Simulation summary

* Sr₂As₂O₂S₃ (space group C2/m): DFT (r2SCAN) density 4.099 g cm⁻³, mean NN distance 2.201 angstrom, length of lattice vector a 12.91 angstrom, b 3.785 angstrom, lattice constant c 9.324 angstrom, β angle of the conventional unit cell 126.3 degrees
* CsGeBiI6 (space group P312): vdW-DF-C09 (remark: doubtful: it relaxed to a cell whose proportions differ from the given one's by over 8%) C33 12.85 GPa, C44 4.64 GPa, Poisson's ratio (Voigt–Reuss–Hill average) 0.383, vL (polycrystal) 1.953 km/s, transverse sound velocity vt of the polycrystalline aggregate 0.850 km/s, Debye temperature from elastic wave velocities 79.33 K
* CuAl2-type iron digermanide, strained +3% in shear between [110] and [001]: DFT-PBEsol magnetic moment per atom 0.4 μB per atom
* In₂NbZr₃C₂ (space group P3m1): WC (remark: doubtful: it includes the strain energy of another functional's geometry) ΔHf -0.7 eV/atom
* PdBaAs (space group P6̄m2): PET-MAD-S 1.6 (machine-learned potential) arithmetic mean of the Voigt and Reuss shear moduli 24.89 GPa, Young's modulus E in the Hill approximation 66.00 GPa, C11 111.0 GPa, C12 73.88 GPa, C13 30.24 GPa, C33 92.76 GPa
* Ga₃Ni₂Co₂Hf (space group P4̄m2): DFT (r2SCAN) ΔHf -0.3 eV/atom
* HgCd₂SnS₄ (space group I4̄2m): DFT (LDA) atomic volume 26 Å^3/atom
* demicheleite-(Cl) (BiSCl) (space group Pnma): r²SCAN+D4 electron effective mass 0.64 m0